First-principles data

crystal; space group; system; functional; remark; result
cubic MnZrF6; Fm-3m; +1% biaxial strain in the (001) plane, other dimensions held; PET-OMat-S (machine-learned potential); -; "strain energy E_s 1.960 meV atom⁻¹; mean in-plane stress (negative in compression) 1.681 GPa"
InGa4N5; Imm2; -; DFT-PBEsol; -; mean atomic volume 12.1 Å³/atom
ReGa; P213; -; r²SCAN+SOC; -; mean atomic volume 14.6 Å³/atom
Ti₄Si₃Ge; Cm; -; PET-MAD-S 1.6 (machine-learned potential); -; mean atomic volume 15.1 Å³/atom
Ba₂LaNbO₆; R3̄; keeping the Ba₂LaBiO₆ lattice; hybrid DFT (HSE06); -; calculated E_g (direct) 4.542 eV
Zr3TaC; Pm-3m; -; DFT (r2SCAN); -; wavenumber of the lowest-lying optical phonon at the Brillouin zone centre (negative if imaginary) 118.3 cm⁻¹
ZnMgO2; Pmmn; -; r²SCAN+D3(BJ)-ATM; -; mean atomic volume 9.4 Å³/atom
Y₂IrIn; P4/mmm; -; hybrid DFT (HSE06); doubtful: it includes the strain energy of another functional's geometry; formation energy -0.76 eV atom⁻¹
CdZn₄Se₄Te; Imm2; -; hybrid DFT (HSE06); -; calculated bandgap 1.55 eV
CsCdBi; P4/nmm; -; DFT-PBEsol; without LO-TO splitting; highest Γ-point phonon frequency 121 cm⁻¹
CaCu₄In; F4̄3m; -; DFT (r2SCAN); -; near-Fermi-level density of states (DOS, window half-width ≈ 0.2 eV) 0.453 states/eV per atom
Sn₃HgPb₂S₆; P3̄1m; -; PET-MAD-S 1.6 (machine-learned potential); doubtful: the cell and its end members may not have kept one structure; mixing energy relative to SnHgS₂ and SnPbS₂ in the P3̄m1 structure 57.21 meV atom⁻¹
YInCO; P63mc; -; MS-B86bl; -; mean atomic volume 15.9 Å³/atom
HfTi₂S₆; P3̄1m; biaxial ε_∥ = -1.5%, (0001) plane; DFT (LDA); -; wavenumber of the lowest-lying optical phonon at the Brillouin zone centre (negative if imaginary) 90.30 cm⁻¹
In₃GaBi₄; P4̄3m; -; DFT-PBEsol; -; formation energy 0.06 eV atom⁻¹
InBiO4; P2/c; -; DFT-PBEsol; -; formation energy -1.18 eV atom⁻¹
Hg₄Se₃S; Amm2; under an applied pressure of 3 GPa; DFT (r2SCAN); -; mean atomic volume 28.4 Å³/atom
MgHg3S4; P3m1; +4.5% shear strain between [1-100] and [0001]; MACE-MPA-0 (machine-learned potential); -; "strain energy E_s 1.997 meV atom⁻¹; shear component of the stress tensor 0.552 GPa"
HfTaNbC₃; P3m1; biaxial ε_∥ = -1.2%, (112̄0) plane; DFT-PBEsol; -; mean atomic volume 11.2 Å³/atom
Ac₄N₂S₃; C2/m; -; DFT (r2SCAN); -; "hole conductivity effective mass (directional harmonic mean) 1.285 m_0; Hill shear modulus 28.38 GPa; modulus of elasticity (Hill average) 72.74 GPa; Poisson's ratio from the Hill-averaged bulk and shear moduli 0.282; longitudinal wave velocity of the polycrystalline aggregate 3.721 km/s"
KAuI₂; C2/m; -; DFT (r2SCAN); -; "one-third of the trace of the high-frequency dielectric tensor 2.669; orientationally averaged refractive index in the long-wavelength limit 1.634"
CaHfN₂; R3̄m; -; DFT (r2SCAN); -; "elastic stiffness c33 374.9 GPa; elastic stiffness c44 124.7 GPa; Poisson's ratio from the Hill-averaged bulk and shear moduli 0.193; longitudinal wave velocity of the polycrystalline aggregate 6.889 km/s; speed of sound (shear waves, polycrystal) 4.251 km/s; θ_D from the mean sound velocity 594.2 K"
Pb₆SiO₈; F4̄3m; -; r²SCAN+rVV10; -; CBM effective mass 0.44 m_0
Ti₄Fe; I4/m; -; hybrid DFT (HSE06); without LO-TO splitting; highest Γ-point phonon frequency 309 cm⁻¹